r2SCAN gives TaSi2 on Si(111) an interface energy of 1.82 J m-2. r2SCAN gives TiAl/InAlAs$_2$ (001) an interface energy of 0.343 J m-2. r2SCAN gives W on CdSe(10-10) an interface energy of 1.63 J m-2. r2SCAN predicts that Cu/BeTe (001) has an interface energy of 1.20 J m-2. r2SCAN predicts that NiSi$_2$/Ga$_2$AsP (001) has an interface energy of 0.388 J m-2. r2SCAN predicts that Al/GaP (001) has an interface energy of 0.339 J m-2. r2SCAN predicts that NbB$_2$/ZnS (001) has an interface energy of 0.384 J m-2. r2SCAN predicts that the interface between gold and rhenium has an interfacial energy of 1.24 J m-2 and a W$_{sep}$ of 2.39 J m-2. r2SCAN predicts that RhSi/BeTe (001) has an interface energy of 1.54 J m-2. r2SCAN predicts that In on ZnTe(001) has an interface energy of 0.126 J m-2. r2SCAN gives WSi$_2$/BP (001) an interface energy of 1.92 J m-2. r2SCAN predicts that YSi on CdS(000-1) has an interface energy of -2.01 J m-2. r2SCAN predicts that C49-TiSi2 on AlSb(110) has an interface energy of 0.981 J m-2. r2SCAN gives ZrSi$_2$/AlGaAs$_2$ (001) an interface energy of 0.0812 J m-2. r2SCAN predicts that Mg/BeTe (001) has an interface energy of -0.505 J m-2. r2SCAN predicts that PtSi/CdS (10-10) has an interface energy of 0.852 J m-2. r2SCAN gives Sn on GaAs(001) an interface energy of 0.456 J m-2. r2SCAN gives Lu/GaP (001) an interface energy of -3.12 J m-2. r2SCAN predicts that W on CdTe(001) has an interface energy of 2.09 J m-2. r2SCAN predicts that HfB$_2$/InAlAs$_2$ (110) has an interface energy of 1.84 J m-2. r2SCAN gives Na/AlSb (001) an interface energy of -0.868 J m-2. r2SCAN gives Cu/InGaP$_2$ (110) an interface energy of 1.00 J m-2. r2SCAN gives Sn/Si (001) an interface energy of 0.654 J m-2. r2SCAN gives WSi$_2$/GaSb (001) an interface energy of 2.14 J m-2. r2SCAN predicts that Tb/BP (001) has an interface energy of -2.32 J m-2. r2SCAN predicts that W/GaAs (001) has an interface energy of 2.08 J m-2. r2SCAN gives Ni$_3$Si/Ge (111) an interface energy of 0.837 J m-2. r2SCAN predicts that Cu on Ge(111) has an interface energy of 0.876 J m-2. r2SCAN predicts that Tl/Ge (110) has an interface energy of 0.724 J m-2. r2SCAN predicts that LaSi$_2$/InGaP$_2$ (001) has an interface energy of -0.175 J m-2. r2SCAN gives Pt$_2$Ge/BP (001) an interface energy of 0.288 J m-2. r2SCAN predicts that Mo on Ge(110) has an interface energy of 1.27 J m-2.